Calculated properties

r²SCAN+D3(BJ)-ATM run on rhombohedral Ti₂NbTa₂C₅ [#166], Hf substitutional on Ti, on 1 of 8 sublattice sites finished: density of states within about 0.4 eV of the Fermi level = 0.278 states/eV per atom
mBEEF run on VWMoRu [F-43m] finished: density of states within about 0.4 eV of the Fermi level = 0.944 states/eV per atom
HSE06 run on trigonal V₃Mo₅N₈ [#164], O substitutional on N (next to 3 Mo and 3 V), on 1 of 16 sublattice sites finished: density of states within about 0.4 eV of the Fermi level = 0.315 states/eV per atom
AM05 run on cubic NbCo₄Ag [#216] finished: density of states within about 0.4 eV of the Fermi level = 1.317 states/eV per atom, spin polarisation near the Fermi level = -46.83 %, largest spin moment on one atom = 0.789 μB
PBEsol run on orthorhombic Hf₄AuZn₃ [#25], neutral Au self-interstitial, 32-atom simulation cell finished: density of states within about 0.4 eV of the Fermi level = 0.752 states/eV per atom
optB88-vdW run on Ir2Si [Pnma], Ru substituting for Ir (site 1 of 2), 1 in 16 finished: density of states within about 0.4 eV of the Fermi level = 0.479 states/eV per atom
HSE06 run on TiGaF6 [R-3], neutral Cu interstitial, 32-atom cell finished: density of states within about 0.4 eV of the Fermi level = 0.050 states/eV per atom, spin polarisation near the Fermi level = 29.16 %, net spin moment of the cell = 3 μB, largest spin moment on one atom = 0.786 μB
BEEF-vdW run on orthorhombic Ba₂CuGeSi₂ [#69], neutral Cu-site vacancy, 24-atom simulation cell finished: density of states within about 0.4 eV of the Fermi level = 0.402 states/eV per atom
r²SCAN run on trigonal Ti₂Mo₂S₇Te [#156], Bi substitutional on Ti (3-fold site), on 1 of 8 sublattice sites finished: density of states within about 0.4 eV of the Fermi level = 0.305 states/eV per atom, spin polarisation near the Fermi level = 7.21 %, largest spin moment on one atom = 0.302 μB
PBEsol run on orthorhombic Y₅Ga₂Sn [#69], Sb substitutional on Sn, on 1 of 4 sublattice sites (remark: doubtful: it relaxed to a cell whose proportions differ from the given one's by over 8%) finished: density of states within about 0.4 eV of the Fermi level = 1.094 states/eV per atom
r²SCAN run on monoclinic Ta₄CN [#12], neutral N antisite on the C site, 36-atom simulation cell finished: density of states within about 0.4 eV of the Fermi level = 0.383 states/eV per atom
HSE06 run on Zr3Al2O [P4132], Cl substituting for O, 1 in 4 finished: density of states within about 0.4 eV of the Fermi level = 0.306 states/eV per atom
LDA run on orthorhombic Fe₃Co [#65] finished: density of states within about 0.4 eV of the Fermi level = 0.611 states/eV per atom, spin polarisation near the Fermi level = -20.68 %, largest spin moment on one atom = 2.682 μB
HSE06 run on cubic Sr₂MgAg [#225], Pb substitutional on Mg, on 1 of 8 sublattice sites finished: density of states within about 0.4 eV of the Fermi level = 0.684 states/eV per atom
r²SCAN+SOC run on hexagonal Ba₂Pt₃Zn₆ [#189] finished: density of states within about 0.4 eV of the Fermi level = 0.385 states/eV per atom
HSE06 run on monoclinic Hf₄NbC₅ [#12], Sc substitutional on Hf (site 1 of 2), on 1 of 12 sublattice sites finished: density of states within about 0.4 eV of the Fermi level = 0.158 states/eV per atom